Computed values

Task: estimate the r2SCAN molecular dynamics result for one impact of a neutral 25 eV Ar atom on α-quartz SiO2(0001) with 9.7 geminal silanols per nm² plus 2.8 HF per nm² (incident along the normal, on a line that passes 1.49 Å from H 2.4 Å above the top and 1.65 Å from O 1.6 Å above the top, slab at 0 K) (remark: the total energy wasn't well conserved; one trajectory, not a mean).
Answer: kinetic energy of the remaining atoms at the end of the simulation (387 fs) 5.31 eV, end-of-run PE gain (after 387 fs) 8.22 eV and energy transferred to the surrounding solid, modelled by damping, over the full 387 fs trajectory 11.61 eV

Q: What does r2SCAN molecular dynamics give for one impact of a neutral 35 eV Ar atom on GaN(0001) with 0.75 ML Cl (three per four top-layer Ga atoms) (normal incidence aimed 1.42 Å from Cl and 0.16 Å from Ga, these being 1.8 Å above and 0.1 Å below the top respectively, slab at 0 K) (remark: the total energy wasn't well conserved; one trajectory, not a mean)?
A: The kinetic energy of the remaining atoms at the end of the simulation (352 fs) is 8.54 eV, the end-of-run PE gain (after 352 fs) is 15.00 eV and the energy transferred to the surrounding solid, modelled by damping, over the full 352 fs trajectory is 6.22 eV.

Q: What does r2SCAN molecular dynamics give for one impact of a neutral 25 eV Cl atom on single free layer of graphene (normal incidence, impact line 1.10 Å from one top C atom and 1.11 Å from another top C atom, slab at 0 K) (remark: one trajectory, not a mean)?
A: The kinetic energy of the remaining atoms at the end of the simulation (163 fs) is 10.98 eV, the end-of-run PE gain (after 163 fs) is 10.61 eV and the energy transferred to the surrounding solid, modelled by damping, over the full 163 fs trajectory is 2.01 eV.